Computed values

Formula & Case & Method & Remark & Arrhenius E_des for intact molecular desorption at 250 °C [eV] & log10 of the molecular desorption rate constant in s⁻¹ at 150 °C & log10 of the molecular desorption rate constant in s⁻¹ at 250 °C & log10 of the molecular desorption rate constant in s⁻¹ at 350 °C & log10 of the molecular desorption rate constant in s⁻¹ at 450 °C \\
\hline
methylated amorphous SiO₂ with 2.8 Si-CH₃/nm² and 1.4 OH/nm² (model of SiOCH) & (tert-butyl)(dimethylamino)dimethylsilane adsorbed, cell footprint 1.45 nm² & transition-state theory on optB88-vdW//r²SCAN+rVV10 & not checked against measurements; one patch of a glass that a learned potential made; the slab may have a lower form & 0.96 & 7.7 & 9.9 & 11.3 & 12.4 \\